{"compound": "nitrogen interstitial close to the amorphous HfO2/amorphous InGaZn4O7 interface", "system": "0.6 Å into the amorphous HfO2 from interface 2, bonded to 3 O at charge +5, bonded to 1 Hf + 1 In + 1 O + 1 Zn at charge -1", "method": "r2SCAN", "remark": "one site in one model; one charge is only metastable; includes a wider rearrangement of the stack; its depth differs with its charge; the same calculation in HSE06 missed its lab check", "(+2/+1) charge transition level above the VBM of amorphous InGaZn4O7 [eV]": 1.44}
{"compound": "O-deficient site (V_O) with added N close to the a-Al2O3/a-InGaZn4O7 interface", "system": "0.7 Å into the amorphous Al2O3 from interface 1", "method": "r2SCAN", "remark": "one site in one model; one charge is only metastable; the same calculation in HSE06 missed its lab check", "(0/-1) charge transition level above the VBM of amorphous InGaZn4O7 [eV]": 1.40}